Computed values

[r²SCAN+rVV10] La2Bi3Te in P4mm: E_f = -1.07 eV per atom